Computed values

According to r2SCAN meta-GGA, an unsupported (110) film with a thickness of 0.23 nm, made of WSi2 (space group I4/mmm, #139) (1 monolayer, 300 K, transport along [1-10]) (remark: not checked against measurements; magnetic here, unlike the bulk, perhaps spuriously) has a Sharvin conductance per width GSh/W at a Fermi-level offset of -0.2 eV of 4.49 G₀/nm, a Sharvin conductance per width GSh/W at a Fermi-level offset of -0.1 eV of 4.86 G₀/nm, a Sharvin conductance per width GSh/W at a Fermi-level offset of +0.1 eV of 4.91 G₀/nm and a Sharvin conductance per width GSh/W at a Fermi-level offset of +0.2 eV of 4.60 G₀/nm.
At the r2SCAN meta-GGA level, an unsupported (100) film with a thickness of 1.79 nm, made of Cu (space group Fm-3m, #225) (10 atomic layers thick, [011] transport direction, T = 300 K) (remark: not checked against measurements) shows a Sharvin conductance per width GSh/W at a Fermi-level offset of -0.2 eV of 25.5 G₀/nm, a Sharvin conductance per width GSh/W at a Fermi-level offset of -0.1 eV of 26.1 G₀/nm, a Sharvin conductance per width GSh/W at a Fermi-level offset of +0.1 eV of 27.4 G₀/nm and a Sharvin conductance per width GSh/W at a Fermi-level offset of +0.2 eV of 27.7 G₀/nm.
According to PBEsol on rescaled r2SCAN geometries, an unsupported (0001) film with a thickness of 1.11 nm, made of MoP (space group P-6m2, #187) (7-atomic-layer slab, P termination on both surfaces, 300 K, current ∥ [1-100]) (remark: not checked against measurements) has a Sharvin conductance per width GSh/W at a Fermi-level offset of -0.2 eV of 8.50 G₀/nm, a Sharvin conductance per width GSh/W at a Fermi-level offset of -0.1 eV of 4.87 G₀/nm, a Sharvin conductance per width GSh/W at a Fermi-level offset of +0.1 eV of 6.25 G₀/nm and a Sharvin conductance per width GSh/W at a Fermi-level offset of +0.2 eV of 8.64 G₀/nm.
According to r2SCAN meta-GGA, a free-standing 2.95 nm thick (110) film of RuAl (space group Pm-3m) (14 atomic layers, with 7.9 O atoms/nm² adsorbed in an ordered layer on the top face, 300 K, current along [001]) (remark: not checked against measurements; magnetic here, unlike the bulk, perhaps spuriously; functionals differ widely on its moments) has a ballistic Landauer conductance per width of 43.2 G₀/nm, a specific ballistic conductance Gb/A of 1.13 ×10¹⁵ S/m², a Sharvin conductance per unit area relative to the bulk value of 0.894, a conductivity normalised by its bulk value at the same constant τ of 0.725, a G↑/(G↑ + G↓) in the ballistic limit (↑ = majority spin) of 50 % and a ballistic conductance ratio G/G_clean (same crystallographic direction) of 0.961.
At the PBEsol + non-self-consistent spin-orbit coupling on rescaled r2SCAN geometries level, an unsupported (110) film with a thickness of 1.06 nm, made of IrAl (space group Pm-3m, #221) (5 atomic layers thick, top surface covered by an ordered hydrogen overlayer at 7.9 atoms nm⁻², T = 300 K, current ∥ [001]) (remark: not checked against measurements) shows a ballistic Landauer conductance per width of 8.37 G₀/nm, a specific ballistic conductance Gb/A of 0.613 ×10¹⁵ S/m², a Sharvin conductance per unit area relative to the bulk value of 1.88, a conductivity normalised by its bulk value at the same constant τ of 1.74 and a ballistic conductance ratio G/G_clean (same crystallographic direction) of 0.823.
At the PBEsol on rescaled r2SCAN geometries level, an unsupported (111) film with a thickness of 2.45 nm, made of CoSi2 (space group Fm-3m, #225) (24 atomic planes, Si termination top and bottom, bulk-truncated d12(Si–Co) = 0.77 Å, 300 K, I ∥ [1-21]) (remark: not checked against measurements) shows a ballistic Landauer conductance per width of 24.5 G₀/nm, a specific ballistic conductance Gb/A of 0.774 ×10¹⁵ S/m², a Sharvin conductance per unit area relative to the bulk value of 0.946 and a conductivity normalised by its bulk value at the same constant τ of 0.763.
According to PBEsol on rescaled r2SCAN geometries, an unsupported (111) film with a thickness of 1.82 nm, made of Mo (space group Im-3m, #229) (20 atomic layers thick, [1-21] transport direction, T = 300 K) (remark: not checked against measurements) has a Sharvin conductance per width GSh/W at a Fermi-level offset of -0.2 eV of 12.2 G₀/nm, a Sharvin conductance per width GSh/W at a Fermi-level offset of -0.1 eV of 10.2 G₀/nm, a Sharvin conductance per width GSh/W at a Fermi-level offset of +0.1 eV of 10.1 G₀/nm and a Sharvin conductance per width GSh/W at a Fermi-level offset of +0.2 eV of 11.8 G₀/nm.
According to RPBE on rescaled r2SCAN geometries, an unsupported (110) film with a thickness of 0.72 nm, made of Al3Sc (space group Pm-3m, #221) (thickness 5 atomic layers, two Al-terminated surfaces, plus an ordered top-side Cl adlayer, areal density 4.2 at./nm², T = 300 K, I ∥ [001]) (remark: not checked against measurements) has a Sharvin conductance per width GSh/W at a Fermi-level offset of -0.2 eV of 5.70 G₀/nm, a Sharvin conductance per width GSh/W at a Fermi-level offset of -0.1 eV of 6.26 G₀/nm, a Sharvin conductance per width GSh/W at a Fermi-level offset of +0.1 eV of 5.86 G₀/nm and a Sharvin conductance per width GSh/W at a Fermi-level offset of +0.2 eV of 5.86 G₀/nm.
At the r2SCAN meta-GGA level, an unsupported (111) film with a thickness of 2.18 nm, made of NiSi2 (space group Fm-3m, #225) (21 atomic planes, Si termination top and bottom, bulk-truncated d12(Si–Ni) = 0.78 Å, 300 K, I ∥ [10-1]) (remark: not checked against measurements) shows a Sharvin conductance per width GSh/W at a Fermi-level offset of -0.2 eV of 11.9 G₀/nm, a Sharvin conductance per width GSh/W at a Fermi-level offset of -0.1 eV of 12.2 G₀/nm, a Sharvin conductance per width GSh/W at a Fermi-level offset of +0.1 eV of 14.8 G₀/nm and a Sharvin conductance per width GSh/W at a Fermi-level offset of +0.2 eV of 15.4 G₀/nm.
According to RPBE on rescaled r2SCAN geometries, an unsupported (100) film with a thickness of 1.17 nm, made of NbP (space group I4_1md, #109) (7 atomic layers thick, [010] transport direction, T = 300 K) (remark: not checked against measurements; functionals differ widely on its moments) has a Sharvin conductance per width GSh/W at a Fermi-level offset of -0.2 eV of 5.49 G₀/nm, a Sharvin conductance per width GSh/W at a Fermi-level offset of -0.1 eV of 5.16 G₀/nm, a Sharvin conductance per width GSh/W at a Fermi-level offset of +0.1 eV of 4.00 G₀/nm and a Sharvin conductance per width GSh/W at a Fermi-level offset of +0.2 eV of 4.65 G₀/nm.
According to PBEsol on rescaled r2SCAN geometries, an unsupported (111) film with a thickness of 3.08 nm, made of Rh (space group Fm-3m, #225) (14 atomic layers thick, [1-21] transport direction, T = 300 K) (remark: not checked against measurements; functionals differ widely on its moments) has a ballistic Landauer conductance per width of 71.7 G₀/nm, a specific ballistic conductance Gb/A of 1.82 ×10¹⁵ S/m², a Sharvin conductance per unit area relative to the bulk value of 0.783 and a conductivity normalised by its bulk value at the same constant τ of 0.660.
According to r2SCAN meta-GGA, an unsupported (111) film with a thickness of 3.06 nm, made of TiN (space group Fm-3m, #225) (25-atomic-layer slab, Ti termination on both surfaces, 300 K, current ∥ [1-21]) (remark: not checked against measurements; magnetic here, unlike the bulk, perhaps spuriously) has a ballistic Landauer conductance per width of 27.1 G₀/nm, a specific ballistic conductance Gb/A of 0.688 ×10¹⁵ S/m², a Sharvin conductance per unit area relative to the bulk value of 0.537, a conductivity normalised by its bulk value at the same constant τ of 0.352 and a G↑/(G↑ + G↓) in the ballistic limit (↑ = majority spin) of 48 %.